Calculated properties

ZrTi2N3 in I4/mmm, (110) surface, 6.6 Å film by PBE → surface energy σ 1.2 J m⁻²
In<sub>2</sub>Ga<sub>4</sub>Sb<sub>3</sub>As<sub>3</sub> in P3m1, neutral antisite As on the Sb sublattice (site 2 of 3), 36-atom supercell by HSE06 → computed E<sub>LUMO</sub> − E<sub>HOMO</sub> 0.000 eV
WMoS2Te2 in P-6m2, P substituting for S, under -1.6% of biaxial strain in the (0001) plane (on the ordered crystal's own axes), 1 in 8 by PBE (remark: doubtful) → total spin magnetic moment of the cell 0.049 μB, maximum local spin moment 0.009 μB
Al2O3 in R-3, neutral O interstitial, 40-atom cell by HSE06 → computed largest eigenvalue gap in the neighborhood of the Fermi level 7.222 eV, computed E<sub>LUMO</sub> − E<sub>HOMO</sub> 7.222 eV [experiment: undoped Al2O3 (phase not stated): band gap 9.0 eV (approximate)]